## trigonal PbGe11 [P3m1]
GFN1-xTB (tight binding) results
electronic density of states near the Fermi level (within about 0.4 eV): 0.125 states/eV per atom
G_VRH: 25.10 GPa
polycrystalline Young's modulus (Hill): 66.62 GPa
elastic constant C11: 96.95 GPa
elastic constant C12: 50.45 GPa
elastic constant C13: 42.34 GPa

## hexagonal Ba3Ir2CrO9 [P63/mmc]
DFT (r2SCAN) results
net magnetization: 0.39 μB/atom

## tetragonal Al2SbBi [P4mm]
vdW-DF2 results
electronic density of states near the Fermi level (within about 0.2 eV): 0.159 states/eV per atom
mean carrier speed at the Fermi energy: 4.767 10⁵ m/s

## monoclinic Tl2ZnI4 [P21]
DFT (PBE) results
formation energy: -0.77 eV atom⁻¹

## tetragonal Ti3Ru5RhAl3 [P4mm]
PET-OMat-S (machine-learned potential) results
elastic constant C44: 89.23 GPa

## GeBiInTe4, isolated sheet, +1.2% uniaxial strain along the shortest lattice vector
DFT (PBE) results
mean distance to the closest neighbouring atom: 2.942 Å
out-of-plane distance between the outermost atoms: 10.99 Å
minimum first-shell distance around Ge: 2.841 Å
longest center-to-vertex distance in the Ge coordination polyhedron: 2.862 Å
lateral strain ε_lat (in-plane): -0.488 %

## CdZnSeTe [R3m], -3.6% biaxial strain in the (10-10) plane, other dimensions held
PET-OMat-S (machine-learned potential) results
energy relative to the unstrained structure: 26.48 meV per atom
average of the two in-plane principal stresses (tension taken as positive): -4.289 GPa

## trigonal Ga6Al2TeSe7 [P3m1], -0.5% equibiaxial strain in (10-10)
HSE06@PBE results
calculated E_g: 1.11 eV